DFT results

formula  space group  case  method  result
Cu2ZnSiTe2Se2  Fmm2  temperature: 300, mass of: Zn, mass: 112.4  Boltzmann equation in r2SCAN+rVV10, with Zn's mass set to 112.4  average lattice thermal conductivity at room temperature (BTE, r2SCAN) with the atomic mass of one element changed 5.31 W/(m·K); largest eigenvalue of κ<sub>lat</sub> (r2SCAN, phonon BTE, T = 300 K, one element's mass altered) 5.83 W/(m·K); κ<sub>lat</sub> along the lowest-conductivity axis (T = 300 K, BTE, r²SCAN, mass of one atomic species changed) 4.95 W/(m·K); r2SCAN-BTE phonon thermal conductivity anisotropy factor (highest/lowest direction) at room temperature after changing the atomic mass of one element 1.18; direction-averaged κ<sub>L</sub> at room temperature without isotope scattering (r2SCAN phonon BTE, modified atomic mass for one element) 5.40 W/(m·K); average phonon linewidth-to-frequency ratio at room temperature from the r2SCAN Boltzmann transport equation with the mass of one element modified 2.00 %
Na<sub>6</sub>GaGe<sub>2</sub>  R-3m, no. 166  -  r2SCAN+rVV10  charge-current spin polarization P<sub>j</sub> (majority spin positive) 0.00 %; square root of the Fermi-surface average of v_F² 6.32 10⁵ m/s; ħω_p (minimum over directions) 1.83 eV; resistivity–MFP product 36.6 10⁻¹⁶ Ω m²; resistivity–mean free path product along the most favorable axis 17.5 10⁻¹⁶ Ω m²; resistivity–mean free path product along the least favorable axis 80.3 10⁻¹⁶ Ω m²
Sc<sub>2</sub>TiO<sub>5</sub>  Cmc2<sub>1</sub>, no. 36  -  r2SCAN+U+rVV10  κ<sub>L</sub> along a at room temperature (BTE, r2SCAN+U) 10.00 W/(m·K); lattice contribution to the thermal conductivity along b at room temperature (Peierls–Boltzmann equation, r2SCAN with a Hubbard U correction) 8.06 W/(m·K); κ<sub>L</sub> along c at room temperature (r2SCAN+U, phonon BTE) 10.05 W/(m·K); 4-phonon to total scattering rate ratio τ<sub>4ph</sub>⁻¹/τ<sub>tot</sub>⁻¹ for heat-carrying modes (phonon BTE, r2SCAN+U, 300 K) 10.1 %; Λ<sub>50</sub> (r2SCAN+U phonon BTE, 300 K) 49.5 nm; average lattice thermal conductivity of the isotopically pure crystal at room temperature (BTE, r2SCAN+U) 9.38 W/(m·K)
Zr<sub>6</sub>PdZn  Pm-3, no. 200  -  isotropic Eliashberg theory in PBEsol  isotropic Eliashberg T<sub>c</sub> 7.5 K
WMo<sub>2</sub>  Fmmm, no. 69  -  r2SCAN  formation energy from the elements 0.00 eV per atom
CuCdAlTe<sub>3</sub>  Cm, no. 8  -  Boltzmann equation in r2SCAN+rVV10  Wigner coherence term as a fraction of the total lattice thermal conductivity at room temperature (r2SCAN, Boltzmann transport) 0.98 %; ratio of κ<sub>L</sub> in the most conductive direction to that in the least conductive at room temperature (Boltzmann transport, r²SCAN) 1.27; lattice contribution to the thermal conductivity along the least conducting axis at room temperature, calculated by solving the BTE with the r²SCAN functional 5.00 W/(m·K); mean phonon Γ/ω at room temperature (r2SCAN BTE) 1.46 %; r²SCAN+rVV10 κ<sub>l</sub>,avg at room temperature 5.54 W/(m·K)
BiPdSe  F-43m  -  r2SCAN+rVV10  total magnetic moment per atom 0.00 μB per atom
HgCd2Te3  Cc  -  r2SCAN+rVV10  largest eigenvalue of κ<sub>lat</sub> (r2SCAN, phonon BTE, T = 300 K) 0.95 W/(m·K)